crystal, space group, system, method, remark, conduction-band effective mass [m0], experimental value
C3BrN, P21/m, -, rev-vdW-DF2, -, 0.99, -
Sr2Ta2O7 (strontium tantalum oxide), Cmc21, +2% biaxial strain in the (001) plane, PBEsol, -, 0.73, -
SrAuO2 (strontium gold oxide), C2/m, -1.5% uniaxial strain along [010], PBEsol, -, 0.48, -
Li7TaO6, R3, "+1% biaxial strain in the (10-10) plane, other dimensions held", LDA, doubtful: the differences between the cells may be largely numerical noise or rounding, 2.20, -
NbAg2CuS3Te, Cc, -, PBEsol, -, 1.12, -
C10H6Tl2F4N4, C2/m, at 3 GPa, N12, -, 1.64, -
Hf2PdS6 (hafnium palladium sulfide), P-1, -, MS-B86bl, doubtful, 0.66, -
Cs2YScTe4, P-3m1, -, PBEsol, -, 0.53, -
wurtzite ZnSe, -, -1.5% uniaxial strain along [11-20], r2SCAN, -, 0.13, "unstrained ZnSe (zincblende, F-43m): electron mass 0.17 m_e (300 K, density-of-states)"
SnAl2GeO7, Cm, -, mBJ, -, 0.46, -
C6H10Cl4N4Pt, P-1, at 0.5 GPa, r2SCAN+D3(BJ), -, 2.59, -
ZnMg3SeS2Te, Fmm2, -, MS-PBEl, -, 0.23, -